Computed values

Q: What does ωB97M-V/SMD//B3LYP-D4 with no outer waters give for the uncharged aqueous species [Mo(C<sub>2</sub>H<sub>3</sub>O<sub>2</sub>)(OH)<sub>3</sub>(H<sub>2</sub>O)<sub>2</sub>] (distorted octahedral, triplet, ligand bound by 1 carboxyl O; ligand, in any protonation state: acetate)?
A: The E<sub>HOMO</sub> is -8.526 eV, the LUMO eigenvalue (state may have diffuse character) is 0.521 eV, the Gibbs energy of solvation in a continuum solvent is -150.2 kJ mol⁻¹ and the dipole moment is 12.37 D.

Q: What does ωB97M-V/SMD//B3LYP-D4 with no outer waters give for the uncharged aqueous species [Pt(C<sub>2</sub>H<sub>8</sub>N<sub>2</sub>)(OH)<sub>4</sub>] (octahedral, singlet, ligand bound by 2 amine N; ligand, in any protonation state: ethylenediamine)?
A: The E<sub>HOMO</sub> is -9.491 eV, the LUMO eigenvalue (state may have diffuse character) is 0.755 eV, the Gibbs energy of solvation in a continuum solvent is -166.6 kJ mol⁻¹ and the dipole moment is 11.96 D.

Q: What does ωB97M-V/SMD//B3LYP-D4 with no outer waters give for aqueous-phase [Mn(C<sub>5</sub>H<sub>7</sub>O<sub>2</sub>)(H<sub>2</sub>O)<sub>4</sub>]2+ (octahedral, quintet, ligand bound by 2 carbonyl O; ligand, in any protonation state: acetylacetonate)?
A: The E<sub>HOMO</sub> is -9.672 eV, the LUMO eigenvalue (state may have diffuse character) is -1.869 eV, the Gibbs energy of solvation in a continuum solvent is -847.8 kJ mol⁻¹ and the dipole moment about the center of mass is 12.66 D.

Task: estimate the ωB97M-V/SMD//B3LYP-D4 with no outer waters result for VOF(OH)<sub>3</sub>²⁻ (aq) (distorted square pyramidal, doublet).
Answer: E<sub>HOMO</sub> -8.442 eV, LUMO eigenvalue (state may have diffuse character) 0.971 eV, Gibbs energy of solvation in a continuum solvent -930.1 kJ mol⁻¹ and dipole moment about the center of mass 2.43 D

Task: estimate the ωB97M-V/SMD//B3LYP-D4 with no outer waters result for the uncharged aqueous species [Pd(NO<sub>3</sub>)<sub>2</sub>(H<sub>2</sub>O)<sub>2</sub>] (square planar, singlet, ligand bound by 2 O; ligand, in any protonation state: nitrate).
Answer: E<sub>HOMO</sub> -10.578 eV, LUMO eigenvalue (state may have diffuse character) -0.913 eV, Gibbs energy of solvation in a continuum solvent -74.8 kJ mol⁻¹ and dipole moment 0.05 D

Q: What does ωB97M-V/SMD//B3LYP-D4 with no outer waters give for aqueous-phase [Zr(C<sub>6</sub>H<sub>5</sub>O<sub>3</sub>)(OH)(H<sub>2</sub>O)<sub>4</sub>]2+ (pentagonal bipyramidal, singlet, ligand bound by 1 carbonyl O and 1 phenolic O; ligand, in any protonation state: maltolate)?
A: The E<sub>HOMO</sub> is -8.973 eV, the LUMO eigenvalue (state may have diffuse character) is 0.077 eV, the Gibbs energy of solvation in a continuum solvent is -842.3 kJ mol⁻¹ and the dipole moment about the center of mass is 16.47 D.

Q: What does ωB97M-V/SMD//B3LYP-D4 with no outer waters give for the uncharged aqueous species [Ce(C<sub>2</sub>H<sub>5</sub>O<sub>7</sub>P<sub>2</sub>)(H<sub>2</sub>O)<sub>6</sub>] (dodecahedral, doublet, ligand bound by 2 phosphoryl O, protonated at alcohol O and phosphoryl O; ligand, in any protonation state: 1-hydroxyethane-1,1-diphosphonate)?
A: The E<sub>HOMO</sub> is -8.599 eV, the LUMO eigenvalue (state may have diffuse character) is 0.394 eV, the Gibbs energy of solvation in a continuum solvent is -483.0 kJ mol⁻¹ and the dipole moment is 32.05 D.

Q: What does ωB97M-V/SMD//B3LYP-D4 with no outer waters give for TiF<sub>3</sub>(OH)<sub>2</sub>²⁻ (aq) (trigonal-bipyramidal geometry, spin doublet)?
A: The E<sub>HOMO</sub> is -6.360 eV, the LUMO eigenvalue (state may have diffuse character) is 0.912 eV, the Gibbs energy of solvation in a continuum solvent is -892.0 kJ mol⁻¹ and the dipole moment about the center of mass is 3.52 D.

Task: estimate the ωB97M-V/SMD//B3LYP-D4 with no outer waters result for the aqueous species WO<sub>2</sub>(C<sub>7</sub>H<sub>4</sub>O<sub>3</sub>)(OH)(H<sub>2</sub>O)⁻ (distorted octahedral, singlet, ligand bound by 1 carboxyl O and 1 phenolic O; ligand, in any protonation state: salicylate).
Answer: E<sub>HOMO</sub> -8.431 eV, LUMO eigenvalue (state may have diffuse character) 0.527 eV, Gibbs energy of solvation in a continuum solvent -288.2 kJ mol⁻¹ and dipole moment about the center of mass 13.49 D

Q: What does ωB97M-V/SMD//B3LYP-D4 with no outer waters give for [Pt(C<sub>2</sub>H<sub>8</sub>N<sub>2</sub>)(OH)(H<sub>2</sub>O)]⁺ dissolved in water (square planar, singlet, ligand bound by 2 amine N; ligand, in any protonation state: ethylenediamine)?
A: The E<sub>HOMO</sub> is -9.067 eV, the LUMO eigenvalue (state may have diffuse character) is 0.680 eV, the Gibbs energy of solvation in a continuum solvent is -316.9 kJ mol⁻¹ and the dipole moment about the center of mass is 9.81 D.

Q: What does ωB97M-V/SMD//B3LYP-D4 with no outer waters give for aqueous [RuO2(C4H4O6)(H2O)] (trigonal bipyramidal, triplet, ligand bound by 1 alcohol O and 1 carboxyl O, protonated at alcohol O and carboxyl O; ligand, in any protonation state: L-tartrate)?
A: The E<sub>HOMO</sub> is -10.336 eV, the LUMO eigenvalue (state may have diffuse character) is -2.241 eV, the Gibbs energy of solvation in a continuum solvent is -166.3 kJ mol⁻¹ and the dipole moment is 14.23 D.

Q: What does ωB97M-V/SMD//B3LYP-D4 with no outer waters give for aqueous-phase [Pt(C<sub>3</sub>H<sub>4</sub>N<sub>2</sub>)<sub>2</sub>(H<sub>2</sub>O)<sub>2</sub>]2+ (square planar, singlet, ligand bound by 2 ring N, protonated at ring N ×2; ligand, in any protonation state: imidazole)?
A: The E<sub>HOMO</sub> is -9.445 eV, the LUMO eigenvalue (state may have diffuse character) is 0.453 eV, the Gibbs energy of solvation in a continuum solvent is -746.8 kJ mol⁻¹ and the dipole moment about the center of mass is 1.84 D.

Q: What does ωB97M-V/SMD//B3LYP-D4 with no outer waters give for aqueous-phase [Hf(C<sub>6</sub>H<sub>4</sub>NO<sub>2</sub>)(OH)(H<sub>2</sub>O)<sub>5</sub>]2+ (dodecahedral, singlet, ligand bound by 1 carboxyl O and 1 ring N; ligand, in any protonation state: picolinate)?
A: The E<sub>HOMO</sub> is -10.143 eV, the LUMO eigenvalue (state may have diffuse character) is -0.065 eV, the Gibbs energy of solvation in a continuum solvent is -963.9 kJ mol⁻¹ and the dipole moment about the center of mass is 21.56 D.

Q: What does ωB97M-V/SMD//B3LYP-D4 with no outer waters give for aqueous [WCl(OH)3(H2O)2] (distorted octahedral, triplet)?
A: The E<sub>HOMO</sub> is -7.602 eV, the LUMO eigenvalue (state may have diffuse character) is 0.578 eV, the Gibbs energy of solvation in a continuum solvent is -146.6 kJ mol⁻¹ and the dipole moment is 10.70 D.

Task: estimate the ωB97M-V/SMD//B3LYP-D4 with no outer waters result for aqueous-phase [Hf(C<sub>7</sub>H<sub>4</sub>O<sub>3</sub>)(H<sub>2</sub>O)<sub>6</sub>]2+ (square antiprismatic, singlet, ligand bound by 1 carboxyl O and 1 phenolic O; ligand, in any protonation state: salicylate).
Answer: E<sub>HOMO</sub> -8.657 eV, LUMO eigenvalue (state may have diffuse character) 0.335 eV, Gibbs energy of solvation in a continuum solvent -1040.9 kJ mol⁻¹ and dipole moment about the center of mass 27.63 D

Task: estimate the ωB97M-V/SMD//B3LYP-D4 with no outer waters result for the aqueous species Sn(C<sub>6</sub>H<sub>4</sub>O<sub>2</sub>)(OH)⁻ (distorted trigonal pyramidal, singlet, ligand bound by 2 phenolic O; ligand, in any protonation state: catecholate).
Answer: E<sub>HOMO</sub> -7.367 eV, LUMO eigenvalue (state may have diffuse character) 0.978 eV, Gibbs energy of solvation in a continuum solvent -248.2 kJ mol⁻¹ and dipole moment about the center of mass 4.94 D